Calculated properties

chalcopyrite BCuS2, As substitutional on B (As(B)), 1 out of 10 / r2SCAN / substitution energy 2.92 eV